Calculations on Ge1 O4 Si1 (space group I-4) (lattice fixed to that of SnSiO4) with GLLB-SC (remark: doubtful) yield a hole conductivity effective mass (directional harmonic mean) of 3.747 m₀.
Calculations on C5 N8 Sn1 (space group I-4) with GGA-PBEsol yield a hole conductivity effective mass (directional harmonic mean) of 1.830 m₀.
Calculations on Cs2LiSbI6 (space group Fm-3m) (+1.5% biaxial strain in the (001) plane) with GGA-PBEsol yield a hole conductivity effective mass (directional harmonic mean) of 0.810 m₀, an elastic strain energy of 1.666 meV atom⁻¹ and an average in-plane stress (tensile positive) of 0.415 GPa.
With revPBE, we obtain for half-Heusler ScPtSb a hole conductivity effective mass (directional harmonic mean) of 0.244 m₀.
With TPSS, we obtain for Ca1 O4 Zn3 (space group I-42m) a hole conductivity effective mass (directional harmonic mean) of 1.056 m₀.
Calculations on Ge3 O8 Si1 (space group R-3) (+2.4% equibiaxial strain in (0001)) with r2SCAN+D3(BJ) yield a hole conductivity effective mass (directional harmonic mean) of 0.794 m₀.
Calculations on H2 O3 Se1 (space group P1) (under 4 GPa pressure) with rev-vdW-DF2 yield a hole conductivity effective mass (directional harmonic mean) of 1.949 m₀.
Calculations on Mo4 Se7 Te1 (space group Pm) with GFN1-xTB (tight binding) (remark: doubtful: it relaxed to a cell whose proportions differ from the given one's by over 8%) yield a hole conductivity effective mass (directional harmonic mean) of 1.193 m₀, an arithmetic mean of the Voigt and Reuss shear moduli of 24.74 GPa, a Young's modulus E in the Hill approximation of 63.29 GPa and a polycrystalline Poisson's ratio ν (Hill average) of 0.279.
With GGA-PBEsol, we obtain for Bi1 Nb1 O6 Pb2 (space group Pmm2) (remark: doubtful) a hole conductivity effective mass (directional harmonic mean) of 1.442 m₀.
Calculations on Li2 Mo1 O6 Ti1 (space group R3) with GGA-PBE yield a hole conductivity effective mass (directional harmonic mean) of 2.121 m₀.
Calculations on Ba1 O6 Sr1 Ti2 (space group P4/mmm) (+1% uniaxial strain parallel to [001]) with GGA-PBEsol (remark: doubtful) yield a hole conductivity effective mass (directional harmonic mean) of 1.141 m₀.
With PBE+D3(BJ), we obtain for Mo4 S3 Se4 Te1 (space group Cm) (+3% uniaxial strain parallel to [100]) a hole conductivity effective mass (directional harmonic mean) of 1.147 m₀, an elastic strain energy of 2.695 meV atom⁻¹ and a stress along the uniaxial loading direction (positive for tension) of 1.323 GPa.
In experiments on Si (phase not stated), the hole mass is 0.16 m_e (smallest effective mass). Calculations on Si (space group C2/m) with optB88-vdW (remark: doubtful: the gap is so narrow that the bands may be inverted) yield a hole conductivity effective mass (directional harmonic mean) of 0.252 m₀.
Calculations on Br4 F2 Mg3 (space group I4/mmm) with GLLB-SC yield a hole conductivity effective mass (directional harmonic mean) of 1.461 m₀.
With GGA-PBEsol, we obtain for N1 Nb1 O5 (space group P4/nmm) (remark: doubtful) a hole conductivity effective mass (directional harmonic mean) of 2.045 m₀.
With LDA, we obtain for LaLuTa2O8 (space group C2) (-3.6% biaxial strain in the (100) plane) (remark: doubtful) a hole conductivity effective mass (directional harmonic mean) of 1.976 m₀.
With GGA-PBEsol, we obtain for Al3 N4 Sc1 (space group P-43m) (lattice fixed to that of GaAl3N4) a hole conductivity effective mass (directional harmonic mean) of 1.830 m₀.
Calculations on Ge2 Hg3 K2 Se8 (space group C2) with PBE+D3(BJ) yield a hole conductivity effective mass (directional harmonic mean) of 0.673 m₀.
Calculations on Al3 O8 Sc1 Zn2 (space group Cm) (lattice fixed to that of Zn2GaAl3O8) with GGA-PBEsol (remark: doubtful) yield a hole conductivity effective mass (directional harmonic mean) of 1.621 m₀.
Calculations on Li7 Nb1 O6 (space group R3) (+2% equibiaxial strain in (10-10)) with GGA-PBEsol yield a hole conductivity effective mass (directional harmonic mean) of 1.259 m₀, an elastic strain energy of 3.633 meV atom⁻¹ and an average in-plane stress (tensile positive) of 3.546 GPa.
With GGA-PBEsol, we obtain for Al2 As1 P1 (space group R3m) a hole conductivity effective mass (directional harmonic mean) of 0.278 m₀, an arithmetic mean of the Voigt and Reuss shear moduli of 42.52 GPa, a Young's modulus E in the Hill approximation of 108.2 GPa, a c11 of 144.4 GPa and a c12 of 51.26 GPa.
With GGA-PBE, we obtain for O2 Pb1 Se1 Zr1 (space group P4mm) (-2% equibiaxial strain in (100)) a hole conductivity effective mass (directional harmonic mean) of 0.546 m₀, an elastic strain energy of 7.304 meV atom⁻¹ and an average in-plane stress (tensile positive) of -2.926 GPa.
With LDA, we obtain for GaAl3As3Sb (space group Cm) (+1.5% shear strain between [001] and [010]) a hole conductivity effective mass (directional harmonic mean) of 0.179 m₀, an elastic strain energy of 0.698 meV atom⁻¹ and a τ of 0.626 GPa.
With WC, we obtain for Mg1 O2 Zn1 (space group R-3m) (+1% equibiaxial strain in (0001)) (remark: doubtful) a hole conductivity effective mass (directional harmonic mean) of 1.111 m₀.